First-principles data

crystal & symmetry & system & theory & remark & result \\
\hline
Ag2InSbO5 & P4mm & - & PBE & - & cell volume per atom 15 A^3/atom \\
Pb2ScNbO6 & P4/mmm & - & SevenNet-0+D3(BJ) (machine-learned potential) & - & cell volume per atom 14 A^3/atom \\
RbKMnF5 & C2/m & - & PBE+U & - & cell volume per atom 17 A^3/atom \\
GaIn$_{2}$N$_{3}$ & P3m1, No. 156 & - & r²SCAN & - & formation energy from the elements -0.2 eV per atom \\
LiCaN & Pnma, No. 62 & biaxially strained by +2% in the (001) plane & HSE06@PBE & - & calculated band gap 2.5 eV \\
WSeTe & P6$_{3}$mc, No. 186 & - & PBE+D3(BJ) & - & directionally averaged hole effective mass (harmonic mean) 0.954 mₑ \\
orthorhombic lithium magnesium nitride & - & - & PBE+D3(BJ) & doubtful & min. optical phonon freq. at Γ (imag. as negative) 157.2 cm⁻¹ \\
Sr2AlSbO6 & Fm-3m & - & WC & - & directionally averaged hole effective mass (harmonic mean) 0.927 mₑ \\
CsKAgSbCl$_{6}$ & F$\bar{4}$3m, No. 216 & - & r²SCAN & - & electron effective mass 0.36 mₑ \\
manganese metastannate & R3c, No. 161 & biaxially strained by -1.5% in the (0001) plane & PBEsol & - & net magnetization 0.0 μB per atom \\
Ti2RuNiSi2 & P21/m & - & PBE & - & bulk modulus B$_{0}$ 181 GPa \\
WVS2Se2 & P-6m2 & +2% uniaxial strain along [1-100] & PBE+D3(BJ) & - & cell volume per atom 18 A^3/atom \\
CaZrO$_{2}$Se & P4/mmm, No. 123 & - & MACE-MPA-0 (machine-learned potential) & - & G$_{H}$ 48.30 GPa; VRH Young's modulus 124.5 GPa; elastic stiffness c11 250.3 GPa; elastic stiffness c12 69.89 GPa; elastic stiffness c13 35.26 GPa; elastic stiffness c33 143.5 GPa \\
NaBiO$_{2}$ & P2$_{1}$/m, No. 11 & - & PBE & - & energy relative to the P4mm phase -40.10 meV atom⁻¹ \\
CuPt-ordered InAlP2 & R3m & -1.2% biaxial strain in the (0001) plane & PBEsol & - & lattice parameter a 3.961 Å; c-axis lattice parameter 19.80 Å; calculated density 3.771 g/cm^3; average nearest-neighbor distance 2.398 Å; shortest bond length from Al to its first coordination sphere 2.353 Å; distance from aluminum to the furthest atom in its first coordination sphere 2.401 Å \\
HfNbC$_{2}$ & P4/mmm, No. 123 & - & WC & - & near-Fermi-level density of states (DOS, window half-width ≈ 0.2 eV) 0.299 states/eV per atom \\
B2 NiZn & - & - & r²SCAN & - & near-Fermi-level density of states (DOS, window half-width ≈ 0.2 eV) 0.583 states/eV per atom; mean magnitude of the group velocity on the Fermi surface 4.447 10⁵ m/s \\
Y$_{2}$NF$_{2}$Br & P$\bar{6}$m2, No. 187 & at p = 4.5 GPa & LDA & - & cell volume per atom 16 A^3/atom \\
InGaNAs & P3m1, No. 156 & - & PBEsol & - & near-Fermi-level density of states (DOS, window half-width ≈ 0.2 eV) 0.340 states/eV per atom \\
InAgB$_{2}$C$_{2}$ & P$\bar{3}$m1, No. 164 & - & PBE & - & near-Fermi-level density of states (DOS, window half-width ≈ 0.2 eV) 0.176 states/eV per atom \\
Ni$_{2}$CuSn & Fm$\bar{3}$m, No. 225 & - & PBE & - & formation energy from the elements -0.1 eV per atom \\
cobalt monoboride & Cmcm, No. 63 & - & PET-OMat-S (machine-learned potential) & - & min. optical phonon freq. at Γ (imag. as negative) 184.5 cm⁻¹ \\
Al$_{3}$B$_{5}$N$_{8}$ & Pm, No. 6 & - & PBE+D3(BJ) & - & calculated minimum direct band gap 2.075 eV \\
NiCdTi$_{2}$O$_{6}$ & R3, No. 146 & - & PW91 & doubtful: it includes the strain energy of another functional's geometry & formation energy from the elements -2.3 eV per atom \\